Calculated properties

Within optB88-vdW, orthorhombic TaHf2TiSi4 [Pmmm, #47] (under uniaxial strain of -1.5% in the [100] direction) is found to have a density of states within about 0.2 eV of the Fermi level of 0.517 states/eV per atom. Within r2SCAN+D3(BJ), Sn3S4Te2 [P3m1] (on the lattice of Mo3S4Te2) is found to have a density of states within about 0.2 eV of the Fermi level of 0.275 states/eV per atom. Ni3Sn4 [C2/m] (-2.4% uniaxial strain along [100]) was studied in r2SCAN+rVV10 (remark: doubtful: the average over energy may be far from the value at the Fermi level itself, and can even change the other way), where its density of states within about 0.2 eV of the Fermi level equals 0.387 states/eV per atom. Within HSE06, cubic Zr3MgAs [Pm-3m, #221] is found to have a density of states within about 0.2 eV of the Fermi level of 0.537 states/eV per atom. TiFe2In [P4/mmm] was studied in r2SCAN (remark: doubtful), where its density of states within about 0.2 eV of the Fermi level equals 0.714 states/eV per atom, its mean Fermi velocity equals 2.778 10⁵ m/s, its spin polarisation near the Fermi level equals -30.53 %, its shear modulus (Hill average) equals 59.46 GPa, its Young's modulus (Hill average) equals 149.9 GPa and its elastic constant C11 equals 148.4 GPa. cubic InAuPdZr [F-43m, #216] (under biaxial strain of -2% in the (111) plane) was studied in vdW-DF-C09, where its density of states within about 0.2 eV of the Fermi level equals 0.435 states/eV per atom and its mean Fermi velocity equals 5.786 10⁵ m/s. Within PBEsol, monoclinic Y2LaCaTe4 [P2/m, #10] (under uniaxial strain of -0.8% in the [001] direction) is found to have a density of states within about 0.2 eV of the Fermi level of 0.523 states/eV per atom, an energy relative to the unstrained cell of 0.272 meV/atom and a uniaxial stress, positive in tension of -0.356 GPa. cubic PtCo4Ti [F-43m, #216] ((111) in-plane biaxial strain of -1.5%, no out-of-plane cell relaxation) was studied in r2SCAN+rVV10 (remark: doubtful), where its density of states within about 0.2 eV of the Fermi level equals 1.099 states/eV per atom, its spin polarisation near the Fermi level equals -59.26 %, its largest spin moment on one atom equals 1.839 μB, its orbital moment of the most magnetic element equals 0.042 μB, its energy relative to the unstrained cell equals 8.718 meV/atom and its mean in-plane stress, positive in tension equals -7.978 GPa. Measurements on unstrained Mn0.50Zn0.50 (alloy, β1, CsCl type, Pm-3m) find an ordered moment of 3.4 μB (for Mn, canted, total Mn moment, neutron diffraction). Within WC, MnZn [P4/mmm] (on the lattice of MnAl) is found to have a density of states within about 0.2 eV of the Fermi level of 0.785 states/eV per atom, a mean Fermi velocity of 3.782 10⁵ m/s, a spin polarisation near the Fermi level of -48.49 % and a largest spin moment on one atom of 2.952 μB. Within BLYP, Pb2MgZnS4 [Pmmm] (on the lattice of Pb2MgZnSe4) is found to have a density of states within about 0.2 eV of the Fermi level of 0.141 states/eV per atom. tetragonal AgFe2Se2 [I4/mmm, #139] was studied in revTPSS, where its density of states within about 0.2 eV of the Fermi level equals 0.727 states/eV per atom, its spin polarisation near the Fermi level equals 9.22 % and its largest spin moment on one atom equals 2.154 μB. tetragonal Nb4N3 was studied in r2SCAN, where its density of states within about 0.2 eV of the Fermi level equals 0.363 states/eV per atom. orthorhombic InCu4Au [Cmmm, #65] was studied in r2SCAN, where its density of states within about 0.2 eV of the Fermi level equals 0.285 states/eV per atom. Rb2PdPtO4 [Amm2] (-1.2% biaxial strain in the (100) plane) was studied in PBEsol, where its density of states within about 0.2 eV of the Fermi level equals 0.759 states/eV per atom, its energy relative to the unstrained cell equals 1.550 meV/atom and its mean in-plane stress, positive in tension equals -0.739 GPa. Within r2SCAN-L, Sn3SSe3Te2 [P3m1] is found to have a density of states within about 0.2 eV of the Fermi level of 0.214 states/eV per atom. Within LDA, Ca2Pd3Ga [R-3m] is found to have a density of states within about 0.2 eV of the Fermi level of 0.388 states/eV per atom. Lu3Ru2Pt [P4/mmm] was studied in WC, where its density of states within about 0.2 eV of the Fermi level equals 0.453 states/eV per atom. hexagonal AlIrLu [P-62m, #189] (under biaxial strain of -3.6% in the (0001) plane) was studied in LDA, where its density of states within about 0.2 eV of the Fermi level equals 0.773 states/eV per atom. Within r2SCAN+SOC, tetragonal W7Nb [P4/mmm, #123] (pressure: 8 GPa) is found to have a density of states within about 0.2 eV of the Fermi level of 0.338 states/eV per atom. orthorhombic Cu2AlRh [Pmm2, #25] was studied in vdW-DF3-opt1, where its density of states within about 0.2 eV of the Fermi level equals 0.409 states/eV per atom. NiAl3 [Pmmm] (-1.6% biaxial strain in the (001) plane) was studied in PBEsol, where its density of states within about 0.2 eV of the Fermi level equals 0.376 states/eV per atom, its mean Fermi velocity equals 7.992 10⁵ m/s and its mean in-plane stress, positive in tension equals -2.024 GPa. Within MS2, tetragonal CoAu2MgC [P4/mmm, #123] is found to have a density of states within about 0.2 eV of the Fermi level of 0.359 states/eV per atom, a spin polarisation near the Fermi level of -47.99 % and a largest spin moment on one atom of 1.518 μB. Within HSE06, cubic TiZr3N [Pm-3m, #221] is found to have a density of states within about 0.2 eV of the Fermi level of 0.762 states/eV per atom. Within r2SCAN, KNp2Te6 [Immm] is found to have a density of states within about 0.2 eV of the Fermi level of 0.524 states/eV per atom, a spin polarisation near the Fermi level of 96.99 % and a largest spin moment on one atom of 3.588 μB.